{"compound": "amorphous InGaZnO₄", "system": "Te substituting for Ga, mean over sites", "method": "HSE06 hybrid DFT", "remark": "this method missed its lab check; a learned potential made the glass; only 3 of 6 sites gave a value", "vertical charge transition level above the VBM, charge 0 to +1 [eV]": 1.69, "E_c − E_vert(0→+1) [eV]": 1.06}
{"compound": "a-Hf₁₆.₆₇Si₁₆.₆₇O₆₆.₆₇", "system": "Cᵢ, site-averaged", "method": "HSE06 hybrid DFT", "remark": "this method missed its lab check; a learned potential made the glass", "vertical charge transition level above the VBM, charge 0 to +1 [eV]": 1.10, "E_c − E_vert(0→+1) [eV]": 4.84, "vertical charge transition level above the VBM, charge -1 to 0 [eV]": 1.79, "E_c − E_vert(-1→0) [eV]": 4.15, "vertical charge transition level above the VBM, charge -1 to -2 [eV]": 5.61, "E_c − E_vert(-1→-2) [eV]": 0.33}
{"compound": "a-Zr₃₃.₃₃O₆₆.₆₇", "system": "Sb(Zr), site-averaged", "method": "HSE06 hybrid DFT", "remark": "this method missed its lab check; a learned potential made the glass; only 3 of 6 sites gave a value", "vertical charge transition level above the VBM, charge +1 to 0 [eV]": 5.00, "E_c − E_vert(+1→0) [eV]": 0.25}